First-principles data

Q: What does diffusion Monte Carlo on cohesion (with LDA's fixed nodes) give for Be<sub>13</sub>C<sub>5</sub>N<sub>2</sub> [#119]?
A: The cohesive energy by diffusion Monte Carlo is 5.02 eV per atom.

Q: What does diffusion Monte Carlo on cohesion (with LDA's fixed nodes) give for Cs4(CN)Br3 [R3m]?
A: The cohesive energy by diffusion Monte Carlo is 3.69 eV per atom.

Q: What does diffusion Monte Carlo on cohesion (with LDA's fixed nodes) give for lithium tetrafluoroberyllate [#227]?
A: The cohesive energy by diffusion Monte Carlo is 4.78 eV per atom.

Task: estimate the diffusion Monte Carlo on cohesion (with LDA's fixed nodes) result for BaSc<sub>2</sub>Se<sub>4</sub> [#10].
Answer: cohesive energy by diffusion Monte Carlo 4.96 eV per atom

Task: estimate the diffusion Monte Carlo on cohesion (with LDA's fixed nodes) result for 3R-zirconium dichloride.
Answer: cohesive energy by diffusion Monte Carlo 4.83 eV per atom

Q: What does diffusion Monte Carlo on cohesion (with LDA's fixed nodes) give for PIO4 [I-4]?
A: The cohesive energy by diffusion Monte Carlo is 3.85 eV per atom.

Q: What does diffusion Monte Carlo on cohesion (with LDA's fixed nodes) give for (KrF<sub>2</sub>)(ClF<sub>5</sub>) [#19]?
A: The cohesive energy by diffusion Monte Carlo is 1.01 eV per atom.

Q: What does diffusion Monte Carlo on cohesion (with LDA's fixed nodes) give for BaZrN<sub>2</sub> [#129]?
A: The cohesive energy by diffusion Monte Carlo is 5.87 eV per atom.

Task: estimate the diffusion Monte Carlo on cohesion (with LDA's fixed nodes) result for CaMgTe<sub>2</sub> [#166].
Answer: cohesive energy by diffusion Monte Carlo 3.57 eV per atom

Q: What does diffusion Monte Carlo on cohesion (with LDA's fixed nodes) give for Bi<sub>2</sub>SnO<sub>6</sub> [#149]?
A: The cohesive energy by diffusion Monte Carlo is 4.07 eV per atom.

Q: What does diffusion Monte Carlo on cohesion (with LDA's fixed nodes) give for strontium dicarbide [#205]?
A: The cohesive energy by diffusion Monte Carlo is 5.74 eV per atom.

Measurements on CaSe (Fm-3m) find a cohesive energy of 4.02 eV per atom (heats of formation).
Q: What does diffusion Monte Carlo on cohesion (with LDA's fixed nodes) give for rock-salt CaSe [Fm-3m]?
A: The cohesive energy by diffusion Monte Carlo is 4.56 eV per atom.

Measurements on CaI2 (P-3m1) find a cohesive energy of 3.18 eV per atom (heats of formation).
Q: What does diffusion Monte Carlo on cohesion (with LDA's fixed nodes) give for calcium iodide [#136]?
A: The cohesive energy by diffusion Monte Carlo is 3.41 eV per atom.

Q: What does diffusion Monte Carlo on cohesion (with LDA's fixed nodes) give for Ba<sub>6</sub>Si<sub>2</sub>OS [#14]?
A: The cohesive energy by diffusion Monte Carlo is 3.73 eV per atom.

Q: What does diffusion Monte Carlo on cohesion (with LDA's fixed nodes) give for Sr<sub>3</sub>C<sub>3</sub>I<sub>2</sub> [#63]?
A: The cohesive energy by diffusion Monte Carlo is 4.67 eV per atom.

Task: estimate the diffusion Monte Carlo on cohesion (with LDA's fixed nodes) result for BNO<sub>4</sub> [#14].
Answer: cohesive energy by diffusion Monte Carlo 4.62 eV per atom

Task: estimate the diffusion Monte Carlo on cohesion (with LDA's fixed nodes) result for calcium perchlorate [#147].
Answer: cohesive energy by diffusion Monte Carlo 2.96 eV per atom

Q: What does diffusion Monte Carlo on cohesion (with LDA's fixed nodes) give for Li<sub>4</sub>AsN<sub>3</sub> [#73]?
A: The cohesive energy by diffusion Monte Carlo is 3.58 eV per atom.

Q: What does diffusion Monte Carlo on cohesion (with LDA's fixed nodes) give for SrSiN2 [Cmce]?
A: The cohesive energy by diffusion Monte Carlo is 5.42 eV per atom.

Task: estimate the diffusion Monte Carlo on cohesion (with LDA's fixed nodes) result for TeSeO6 [R-3].
Answer: cohesive energy by diffusion Monte Carlo 3.05 eV per atom

Q: What does diffusion Monte Carlo on cohesion (with LDA's fixed nodes) give for cesium acetylide [#189]?
A: The cohesive energy by diffusion Monte Carlo is 4.03 eV per atom.

Q: What does diffusion Monte Carlo on cohesion (with LDA's fixed nodes) give for SbO<sub>2</sub>F [#14]?
A: The cohesive energy by diffusion Monte Carlo is 4.13 eV per atom.

Experimentally, Sc2O3 (Ia-3) has a cohesive energy of 7.07 eV per atom (heats of formation).
Task: estimate the diffusion Monte Carlo on cohesion (with LDA's fixed nodes) result for scandia [#167].
Answer: cohesive energy by diffusion Monte Carlo 7.05 eV per atom

Task: estimate the diffusion Monte Carlo on cohesion (with LDA's fixed nodes) result for calcium silicon nitride [#64].
Answer: cohesive energy by diffusion Monte Carlo 5.40 eV per atom